Crystal	System	Theory	Remark	Activation energy (E_a) relative to the adsorbed reactant state [eV]
the reaction Rh(acac)3* → Rh(acac)2* + acac* on Rh(111) precovered with 5.1 O per nm²	1.57 nm² cell, acac: acetylacetonate	r2SCAN+rVV10//rev-vdW-DF2	the same calculation in rev-vdW-DF2 missed its lab check on clean surfaces' barriers; the energy of spin polarization is rev-vdW-DF2's; DFT didn't follow the whole path; the slab's lower magnetic state isn't used	1.46
the reaction ring-C6* → chain-C6* on Ni/Si-terminated NiSi(111)	chain-C6: a chain of bare carbon atoms, ring-C6: a ring of bare carbon atoms	r2SCAN+rVV10//rev-vdW-DF2	the same calculation in rev-vdW-DF2 missed its lab check; the surface itself rearranges	2.14